| crystal | case | method | shortest Re–F separation, defect charge -2 [Å] | magnitude of the Re displacement from its lattice site for defect charge -2 [Å] | shortest Re–F separation, defect charge -3 [Å] | magnitude of the Re displacement from its lattice site for defect charge -3 [Å] | shortest Re–F separation, defect charge -4 [Å] | magnitude of the Re displacement from its lattice site for defect charge -4 [Å] |
|---|---|---|---|---|---|---|---|---|
| fluorite calcium difluoride | Re_Ca | HSE06 | 1.98 | 1.01 | 2.43 | 0.90 | 2.77 | 0.92 |